MFM capacitor of wurtzite-structure Al₀.₆₇Sc₀.₃₃N (0001) on Mo(110) and under Al(111), with the electrodes shorted, 8 cation planes thick, ordered alloy with zigzag chains of the rarer cation, bcc Mo and fcc Al strained to fit the film, abrupt single-domain model, at the top electrode by RPBE on r2SCAN+rVV10 geometries (remark: the same calculation in r2SCAN+rVV10 missed its lab check; an electrode reconstructed; includes any change in the interface's bonding) -> change in electron Schottky barrier height on polarization reversal (P away from minus toward the electrode) -0.06 eV
shorted capacitor of wurtzite Al0.67Sc0.33N (0001) on Pt(111) and under Nb-ended NbN(111), 8 cation planes thick, ordered alloy with zigzag chains of the rarer cation, fcc Pt and rock-salt NbN strained to fit the film, abrupt single-domain model, at the bottom electrode by TASK on r2SCAN+rVV10 geometries (remark: the same calculation in r2SCAN+rVV10 missed its lab check; the top electrode is strained by up to 5.0%; a band edge is near the Fermi level in r2SCAN+rVV10, so carriers may spill into the film; includes any change in the interface's bonding) -> change in electron Schottky barrier height on polarization reversal (P away from minus toward the electrode) -0.69 eV
MFM capacitor of tetragonal (P4mm) PbTiO₃ (001) with its Ni-terminated NiAl(001) top and bottom electrodes shorted, 16 cation planes thick, ending in TiO2 below and PbO above, CsCl-type NiAl strained to fit the film, abrupt single-domain model, at the bottom electrode by r2SCAN+rVV10 (remark: this method missed its lab check; carriers spilled into the film in r2SCAN+rVV10, so barriers and fields reflect a pinned band edge, not the interface; includes any change in the interface's bonding) -> change in electron Schottky barrier height on polarization reversal (P away from minus toward the electrode) 1.48 eV, effective interfacial screening length 0.092 Å
a shorted capacitor of polar (Pca21) Hf0.5Zr0.5O2 (111) between Ir(111) electrodes, 6 cation planes thick, ordered alloy, fcc Ir strained to fit the film, abrupt single-domain model, polarization counted from cubic fluorite, with 1/2 H added for each outermost cation at its top interface, at the top electrode by PBEsol with a finer k-mesh on r2SCAN+rVV10 geometries (remark: the same calculation in r2SCAN+rVV10 missed its lab check; includes any change in the interface's bonding) -> change in electron Schottky barrier height on polarization reversal (P away from minus toward the electrode) 0.16 eV
metal-ferroelectric-metal stack of (001)-oriented Pca2_1 Hf₀.₅Zr₀.₅O₂ and Si-terminated CoSi₂(001) at zero bias, 8 cation planes thick, ordered alloy, fluorite-type CoSi2 strained to fit the film, abrupt single-domain model, polarization counted from cubic fluorite, with 1/2 N added for each outermost cation at its top interface, at the top electrode by LDA on r2SCAN+rVV10 geometries (remark: the same calculation in r2SCAN+rVV10 missed its lab check; the electrode is strained by up to 5.1%; includes any change in the interface's bonding) -> change in electron Schottky barrier height on polarization reversal (P away from minus toward the electrode) 0.21 eV
tetragonal P4mm PbZr₀.₅Ti₀.₅O₃(001) ferroelectric capacitor with Ag(001) electrodes under short-circuit boundary conditions, 16 cation planes thick, ending in (Zr,Ti)O2 below and PbO above, ordered alloy, fcc Ag strained to fit the film, single domain, at the top electrode by PBEsol on r2SCAN+rVV10 geometries (remark: the same calculation in r2SCAN+rVV10 missed its lab check; sensitive to the k-mesh; an interface reacted; a band edge may be pinned at the Fermi level; includes any change in the interface's bonding) -> change in electron Schottky barrier height on polarization reversal (P away from minus toward the electrode) 0.31 eV
orthorhombic (Pca2_1) ZrO₂(111) ferroelectric capacitor with Ru(0001) electrodes at zero bias, 6 cation planes thick, hcp Ru strained to fit the film, abrupt single-domain model, polarization counted from cubic fluorite, with 1/2 O removed for each outermost cation at its top interface, at the top electrode by TASK on r2SCAN+rVV10 geometries (remark: the same calculation in r2SCAN+rVV10 missed its lab check; includes any change in the interface's bonding) -> change in electron Schottky barrier height on polarization reversal (P away from minus toward the electrode) 0.01 eV
short-circuited NbN(111)/Al₀.₈₆Sc₀.₁₄N(0001)/NbN(111) capacitor with a wurtzite film and Nb-terminated electrodes, film thickness 8 cation planes, less abundant cation ordered in zigzag chains, rock-salt-structured NbN strained in-plane to match the film, atomically sharp interfaces, single-domain state by spin-polarized r2SCAN+rVV10 on geometries relaxed without spin (remark: the same calculation in r2SCAN+rVV10 missed its lab check; includes any change in the interface's bonding) -> change in electron Schottky barrier height on polarization reversal (P away from minus toward the electrode) -1.02 eV
a shorted capacitor of polar (Pca21) Hf0.5Zr0.5O2 (001) between Au(110) electrodes, 8 cation planes thick, ordered alloy, fcc Au strained to fit the film, abrupt single-domain model, polarization counted from cubic fluorite by RPBE on r2SCAN+rVV10 geometries (remark: the same calculation in r2SCAN+rVV10 missed its lab check; the electrode is strained by up to 6.0%; an electrode reconstructed; includes any change in the interface's bonding) -> change in electron Schottky barrier height on polarization reversal (P away from minus toward the electrode) -0.07 eV
a shorted capacitor of tetragonal (P4mm) PbZr0.5Ti0.5O3 (001) between Co-ended CoAl(001) electrodes, 17 cation planes thick, ending in (Zr,Ti)O2, ordered alloy, CsCl-type CoAl strained to fit the film, abrupt single-domain model by LDA on r2SCAN+rVV10 geometries (remark: the same calculation in r2SCAN+rVV10 missed its lab check; sensitive to spin; a band edge is near the Fermi level in r2SCAN+rVV10, so carriers may spill into the film; includes any change in the interface's bonding) -> change in electron Schottky barrier height on polarization reversal (P away from minus toward the electrode) 1.13 eV
a shorted capacitor of polar (Pca21) Hf0.5Zr0.5O2 (001) between Mo(110) electrodes, 8 cation planes thick, ordered alloy, bcc Mo strained to fit the film, abrupt single-domain model, polarization counted from cubic fluorite, with 1/6 O added for each outermost cation at its top interface, at the bottom electrode by TASK on r2SCAN+rVV10 geometries (remark: the same calculation in r2SCAN+rVV10 missed its lab check; includes any change in the interface's bonding) -> change in electron Schottky barrier height on polarization reversal (P away from minus toward the electrode) -0.03 eV
short-circuited TiN(111)/ZrO₂(001)/TiN(111) capacitor with a polar Pca2_1 film and Ti-terminated electrodes, 8 cation planes thick, rock-salt TiN strained to fit the film, abrupt single-domain model, polarization counted from cubic fluorite, with 1/2 O removed and 1/2 F added for each outermost cation at its top interface, at the bottom electrode by TASK on r2SCAN+rVV10 geometries (remark: the same calculation in r2SCAN+rVV10 missed its lab check; a band edge is near the Fermi level in r2SCAN+rVV10, so carriers may spill into the film; electrons in the film probably pin an interface's barrier; includes any change in the interface's bonding) -> change in electron Schottky barrier height on polarization reversal (P away from minus toward the electrode) 0.90 eV
orthorhombic (Pca2_1) HfO₂(001) ferroelectric capacitor with W(110) electrodes at zero bias, 8 cation planes thick, bcc W strained to fit the film, abrupt single-domain model, polarization counted from cubic fluorite, with 1/2 O added and 1/2 H added for each outermost cation at its top interface, at the top electrode by RPBE on r2SCAN+rVV10 geometries (remark: the same calculation in r2SCAN+rVV10 missed its lab check; includes any change in the interface's bonding) -> change in electron Schottky barrier height on polarization reversal (P away from minus toward the electrode) -0.05 eV
short-circuited HfN(111)/Zn₀.₆₇Mg₀.₃₃O(0001)/HfN(111) capacitor with a wurtzite film and Hf-terminated electrodes, thickness: 8 cation planes, alloy ordering: zigzag chains of the minority cation, electrodes: B1 HfN strained to the film, domain state: single by RPBE on r2SCAN+rVV10 geometries (remark: the same calculation in r2SCAN+rVV10 missed its lab check; an interface reacted; carriers spilled into the film in r2SCAN+rVV10, so barriers and fields reflect a pinned band edge, not the interface; includes any change in the interface's bonding) -> change in electron Schottky barrier height on polarization reversal (P away from minus toward the electrode) 0.76 eV
parallel-plate capacitor of wurtzite-type AlN(0001) with both Cr(111) plates grounded, t_FE = 8 cation layers, Cr (bcc) strained to the FE, abrupt interfaces, single domain by r2SCAN+rVV10 (remark: this method missed its lab check; an electrode reconstructed; includes any change in the interface's bonding) -> change in electron Schottky barrier height on polarization reversal (P away from minus toward the electrode) -0.41 eV, effective interfacial screening length -0.013 Å
a shorted capacitor of polar (Pca21) Hf0.5Zr0.5O2 (001) between O-ended RuO2(100) electrodes, 8 cation planes thick, ordered alloy, rutile RuO2 strained to fit the film, abrupt single-domain model, polarization counted from cubic fluorite, with 1/2 H added for each outermost cation at its top interface, at the bottom electrode by r2SCAN+rVV10 (remark: this method missed its lab check; an electrode reconstructed; sensitive to spin; includes any change in the interface's bonding) -> change in electron Schottky barrier height on polarization reversal (P away from minus toward the electrode) 1.61 eV, effective interfacial screening length 0.192 Å
short-circuited IrO₂(100)/Hf₀.₅Zr₀.₅O₂(001)/IrO₂(100) capacitor with a polar Pca2_1 film and O-terminated electrodes, 10 cation planes thick, ordered alloy, rutile IrO2 strained to fit the film, abrupt single-domain model, polarization counted from cubic fluorite by RPBE on r2SCAN+rVV10 geometries (remark: the same calculation in r2SCAN+rVV10 missed its lab check; includes any change in the interface's bonding) -> change in electron Schottky barrier height on polarization reversal (P away from minus toward the electrode) 1.90 eV
short-circuited ZrB₂(0001)/ZrO₂(001)/ZrB₂(0001) capacitor with a polar Pca2_1 film and B-terminated electrodes, single-domain film of 8 cation layers, sharp interfaces, ZrB₂ (AlB₂ structure) strained to the film lattice, P relative to cubic fluorite by r2SCAN+rVV10 (remark: this method missed its lab check; includes any change in the interface's bonding) -> change in electron Schottky barrier height on polarization reversal (P away from minus toward the electrode) -0.48 eV, effective interfacial screening length -0.034 Å
short-circuited TiN(111)/Hf₀.₅Zr₀.₅O₂(001)/TiN(111) capacitor with a polar Pca2_1 film and Ti-terminated electrodes, 8 cation planes thick, ordered alloy, rock-salt TiN strained to fit the film, abrupt single-domain model, polarization counted from cubic fluorite, with 1/2 O removed for each outermost cation at its top interface, at the top electrode by LDA on r2SCAN+rVV10 geometries (remark: the same calculation in r2SCAN+rVV10 missed its lab check; includes any change in the interface's bonding) -> change in electron Schottky barrier height on polarization reversal (P away from minus toward the electrode) 0.57 eV
a shorted capacitor of wurtzite Al0.75Y0.25N (0001) between Zr-ended ZrB2(0001) electrodes, 8 cation planes thick, ordered alloy with zigzag chains of the rarer cation, AlB2-type ZrB2 strained to fit the film, abrupt single-domain model by LDA on r2SCAN+rVV10 geometries (remark: the same calculation in r2SCAN+rVV10 missed its lab check; the electrode is strained by up to 5.6%; carriers spilled into the film in r2SCAN+rVV10, so barriers and fields reflect a pinned band edge, not the interface; includes any change in the interface's bonding) -> change in electron Schottky barrier height on polarization reversal (P away from minus toward the electrode) -1.94 eV
slab of Pca2_1 Hf₀.₅Zr₀.₅O₂(001) in contact on both sides with the (001) surface of short-circuited tantalum electrodes, sharp-interface monodomain model, 8 cation planes, ordered alloy supercell, Ta (bcc, Im-3m) strained to the film's in-plane cell, cubic fluorite reference for P by r2SCAN+rVV10 (remark: this method missed its lab check; includes any change in the interface's bonding) -> change in electron Schottky barrier height on polarization reversal (P away from minus toward the electrode) 0.31 eV, effective interfacial screening length 0.027 Å
metal-ferroelectric-metal stack of (001)-oriented Pca2_1 HfO₂ and Ni-terminated NiSi₂(001) at zero bias, single-domain film of 8 cation layers, abrupt interfaces, fluorite NiSi₂ coherently strained to the film, cubic fluorite as the polarization reference by r2SCAN+rVV10 (remark: this method missed its lab check; the electrode is strained by up to 6.7%; includes any change in the interface's bonding) -> change in electron Schottky barrier height on polarization reversal (P away from minus toward the electrode) -0.49 eV, effective interfacial screening length -0.036 Å